Simulation summary

β-Sn (space group I41/amd) (mu star: 0.09) was studied in isotropic Eliashberg theory in PBEsol with spin-orbit coupling, where its superconducting temperature by isotropic Eliashberg theory with spin-orbit coupling equals 4.1 K and its superconducting gap with spin-orbit coupling equals 0.670 meV.